Crystal  Symmetry  Method  Remark  Result
In5P3Bi2  I-4m2  SevenNet-0 (machine-learned potential)  doubtful: it relaxed to a cell whose proportions differ from the given one's by over 8%  elastic constant C44 12.77 GPa; ν_VRH 0.369; v_L (polycrystal) 3.154 km/s; speed of sound (shear waves, polycrystal) 1.436 km/s; θ_D from elastic constants 152.5 K
tetragonal NaSr2SiI  #99  vdW-DF-C09  -  elastic constant C44 2.61 GPa; ν_VRH 0.323
tetragonal Fe2IrPd  #123  MACE-MPA-0 (machine-learned potential)  not the ground state  elastic constant C44 103.2 GPa; ν_VRH 0.288; v_L (polycrystal) 4.734 km/s; speed of sound (shear waves, polycrystal) 2.585 km/s; θ_D from elastic constants 358.1 K
cubic NbWMo2  #225  PBEsol  -  elastic constant C44 100.8 GPa; directionally averaged bare plasma frequency 7.724 eV; product of resistivity and electron mean free path, averaged over directions 7.072 10⁻¹⁶ Ω m²; ν_VRH 0.305; v_L (polycrystal) 5.928 km/s; speed of sound (shear waves, polycrystal) 3.141 km/s
BaIn2SiGe  I4mm  SevenNet-0 (machine-learned potential)  -  elastic constant C44 3.62 GPa; ν_VRH 0.420; v_L (polycrystal) 2.878 km/s; speed of sound (shear waves, polycrystal) 1.069 km/s; θ_D from elastic constants 120.2 K
rhombohedral LiAuTa2O6  #146  SevenNet-0+D3(BJ) (machine-learned potential)  -  elastic constant C44 18.62 GPa; ν_VRH 0.392; v_L (polycrystal) 4.020 km/s; speed of sound (shear waves, polycrystal) 1.696 km/s; θ_D from elastic constants 251.6 K
trigonal Cd4SSe2Te  #156  Stillinger-Weber (force field)  -  elastic constant C44 27.06 GPa; ν_VRH 0.265; v_L (polycrystal) 3.977 km/s; speed of sound (shear waves, polycrystal) 2.250 km/s; θ_D from elastic constants 244.2 K
tetragonal YCoGe5  #123  PET-OMat-S (machine-learned potential)  -  elastic constant C44 18.74 GPa; ν_VRH 0.356; v_L (polycrystal) 4.157 km/s; speed of sound (shear waves, polycrystal) 1.964 km/s; θ_D from elastic constants 250.9 K
trigonal LaMg2Ge2  #164  PET-OMat-S (machine-learned potential)  -  elastic constant C44 27.41 GPa; ν_VRH 0.303; v_L (polycrystal) 4.335 km/s; speed of sound (shear waves, polycrystal) 2.306 km/s; θ_D from elastic constants 261.1 K
trigonal Al3NP2  #156  PBE  -  elastic constant C44 44.02 GPa; ν_VRH 0.290; H_V (empirical estimate) 7.187 GPa; v_L (polycrystal) 7.996 km/s; speed of sound (shear waves, polycrystal) 4.348 km/s; θ_D from elastic constants 559.0 K
trigonal In5Ga3Se8  #156  PET-OMAD-S+D3(BJ) (machine-learned potential)  -  elastic constant C44 13.37 GPa; ν_VRH 0.281
rhombohedral NiAgPt2  #166  EAM (force field)  -  elastic constant C44 40.58 GPa; ν_VRH 0.370; v_L (polycrystal) 3.995 km/s; speed of sound (shear waves, polycrystal) 1.817 km/s; θ_D from elastic constants 252.3 K
rhombohedral Mg3WO6  #148  PET-MAD-S 1.6+D3(BJ) (machine-learned potential)  -  elastic constant C44 80.46 GPa; ν_VRH 0.286; v_L (polycrystal) 6.673 km/s; speed of sound (shear waves, polycrystal) 3.651 km/s; θ_D from elastic constants 549.2 K
trigonal GaBP2  #156  PET-OMat-S (machine-learned potential)  -  elastic constant C44 69.51 GPa; ν_VRH 0.207; H_V (empirical estimate) 11.21 GPa; v_L (polycrystal) 7.376 km/s; speed of sound (shear waves, polycrystal) 4.483 km/s; θ_D from elastic constants 585.0 K
trigonal SnSi4C3Ge2  #156  PET-MAD-S 1.6 (machine-learned potential)  -  elastic constant C44 50.18 GPa
tetragonal ThOs2Ge2  #139  SevenNet-0 (machine-learned potential)  -  elastic constant C44 15.25 GPa; ν_VRH 0.423; v_L (polycrystal) 3.626 km/s; speed of sound (shear waves, polycrystal) 1.324 km/s; θ_D from elastic constants 168.8 K